Calculated properties

Within r2SCAN meta-GGA, the Pr-Cu-Sn compound PrCu₂Sn₂ (space group P4/nmm, no. 129) is found to have an enthalpy of formation of -0.5 eV/atom.
As1 Ga2 In4 Sb5 (space group Pmm2, no. 25) was studied in BEEF-vdW (remark: doubtful: it includes the strain energy of another functional's geometry), where its enthalpy of formation equals -0.1 eV/atom.
Within GGA-PBEsol, Bi1 S1 Te2 Y4 (space group Imma, no. 74) is found to have an enthalpy of formation of -1.4 eV/atom.
Within GGA-PBEsol, the Rh-Al compound Rh₅Al (space group P4/mmm, no. 123) is found to have an enthalpy of formation of -0.3 eV/atom.
Within r2SCAN meta-GGA, NbIr (space group Pmma) is found to have an enthalpy of formation of -0.6 eV/atom.
A nanosheet of TiNiSnS₃ (titanium nickel tin sulfide) (space group P2₁/m, no. 11) (1-layer) was studied in PET-OMat-S (machine-learned potential) (remark: doubtful: it includes the strain energy of another functional's geometry), where its enthalpy of formation equals -0.7 eV/atom.
Within r2SCAN+D3(BJ), GaAlBSb3 (space group Cm) is found to have an enthalpy of formation of 0.1 eV/atom.
Within SOGGA, Ge1 Sb1 Te3 (space group P2₁/m, no. 11) (remark: doubtful: it includes the strain energy of another functional's geometry) is found to have an enthalpy of formation of -0.1 eV/atom.
Within MACE-MPA-0 (machine-learned potential), BaMn3As3 (space group P63/m) is found to have an enthalpy of formation of -0.5 eV/atom.
Within BLYP, the Mo-Pt compound MoPt₃ (space group I4/mmm, no. 139) (remark: doubtful: it includes the strain energy of another functional's geometry) is found to have an enthalpy of formation of -0.2 eV/atom.
the Ca-Sc-Cu-Au compound Ca₆Sc₂Cu₅Au₃ (space group I4mm, no. 107) was studied in GGA-PBEsol, where its enthalpy of formation equals -0.3 eV/atom.
Within DFT-LDA, a nanosheet of ordered Sn₀.₅Ge₀.₅Se₂ (space group C2/c, no. 15) (1-layer) (remark: doubtful: it includes the strain energy of another functional's geometry) is found to have an enthalpy of formation of -0.2 eV/atom.
Within vdW-DF3-opt1, C2 Ge3 Si3 Sn2 (space group I4̄m2, no. 119) (remark: doubtful: it includes the strain energy of another functional's geometry) is found to have an enthalpy of formation of 0.4 eV/atom.
Within r2SCAN meta-GGA, the Ba-Sr-Pd-Cd compound BaSr₅Pd₄Cd₄ (space group C2, no. 5) is found to have an enthalpy of formation of -0.5 eV/atom.
Within GGA-PBEsol, the Ir-Co-Ag-Al compound IrCo₂AgAl₄ (space group R3̄m, no. 166) is found to have an enthalpy of formation of -0.5 eV/atom.
Within MS1, the Cr-Pt compound CrPt₅ (space group P4/mmm, no. 123) (remark: doubtful: it includes the strain energy of another functional's geometry) is found to have an enthalpy of formation of -0.1 eV/atom.
Within rev-vdW-DF2, ordered Sn₀.₃₇₅Ge₀.₆₂₅Se (space group Cm, no. 8) is found to have an enthalpy of formation of -0.3 eV/atom.
Sr4Mg5La (space group P4/mmm) was studied in r2SCAN+SOC (remark: doubtful: it includes the strain energy of another functional's geometry), where its enthalpy of formation equals -0.1 eV/atom.
MgGeO₃ (magnesium metagermanate) (space group P2₁/m, no. 11) was studied in r2SCAN+rVV10 (remark: doubtful: it includes the strain energy of another functional's geometry), where its enthalpy of formation equals -2.4 eV/atom. In experiments on MgGeO3 (phase not stated), the formation enthalpy is -1208.3 kJ/mol (298 K).
Within PET-OMAD-S+D3(BJ) (machine-learned potential), NaLiAl₂Se₄ (sodium lithium aluminum selenide) (space group I4̄, no. 82) (remark: doubtful: it relaxed to a cell whose proportions differ from the given one's by over 8%) is found to have an enthalpy of formation of -1.0 eV/atom.
Within r2SCAN meta-GGA, Ge3 Mo2 Nb4 Si1 (space group Amm2, no. 38) is found to have an enthalpy of formation of -0.4 eV/atom.
Within r2SCAN meta-GGA, the Sr-In-Al compound Sr₃In₄Al₂ (space group C2/m, no. 12) is found to have an enthalpy of formation of -0.5 eV/atom.
ordered Ge₀.₅Si₀.₅O₂ (space group Pmmm, no. 47) was studied in GGA-PBEsol, where its enthalpy of formation equals -2.2 eV/atom.
Within MACE-MPA-0 (machine-learned potential), Sn₃PtTe₈ (tin platinum telluride) (space group P3̄m1, no. 164) is found to have an enthalpy of formation of -0.2 eV/atom.
Within DFT-LDA, H1 Te2 V1 (space group R3m, no. 160) (remark: doubtful: it includes the strain energy of another functional's geometry) is found to have an enthalpy of formation of -0.4 eV/atom.
Within r2SCAN meta-GGA, LaAlPbGe (lanthanum aluminum lead germanide) (space group P3m1, no. 156) is found to have an enthalpy of formation of -0.4 eV/atom.
Within OFR2, the Hf-Pd-Au compound Hf₂Pd₂Au (space group Cmcm, no. 63) (remark: doubtful: it includes the strain energy of another functional's geometry) is found to have an enthalpy of formation of -0.7 eV/atom.
the La-Y-Co compound LaYCo₂ (space group Amm2, no. 38) was studied in PET-OMat-S (machine-learned potential), where its enthalpy of formation equals -0.1 eV/atom.
Rb1 Sc5 Se6 Te2 (space group Cm, no. 8) was studied in r2SCAN meta-GGA, where its enthalpy of formation equals -1.8 eV/atom.
Within vdW-DF-C09, S5 Sn1 Te1 W2 (space group Cm, no. 8) (remark: doubtful: it includes the strain energy of another functional's geometry) is found to have an enthalpy of formation of -0.6 eV/atom.
Within r2SCAN meta-GGA, a nanosheet of WMo₂O₈ (tungsten molybdenum oxide) (space group P3̄m1, no. 164) (1-layer) (remark: doubtful: it includes the strain energy of another functional's geometry) is found to have an enthalpy of formation of -2.0 eV/atom.
CdIn₂SnAs₄ (cadmium indium tin arsenide) (space group I4̄2m, no. 121) was studied in PET-OMat-S (machine-learned potential), where its enthalpy of formation equals -0.2 eV/atom.